transition-state theory on optB88-vdW//r2SCAN+rVV10 predicts that SiH3(NSi2H6) adsorbed on a-SiO2 with a surface OH coverage of 4.1 per nm² (1.45 nm² cell) (remark: not checked against measurements; one patch of a glass that a learned potential made; the slab has a lower form) has a Arrhenius activation energy of molecular desorption (250 °C) of 0.83 eV, a log10 of the rate constant of molecular desorption in s⁻¹ (150 °C) of 7.4, a log10 of the rate constant of molecular desorption in s⁻¹ (250 °C) of 9.4, a log10 of the rate constant of molecular desorption in s⁻¹ (350 °C) of 10.6 and a log10 of the rate constant of molecular desorption in s⁻¹ (450 °C) of 11.5.